First-principles data

## monoclinic HfTiSe2Te2 [No. 6]
r²SCAN results
electronic density of states near the Fermi level (within about 0.2 eV): 0.261 states/eV per atom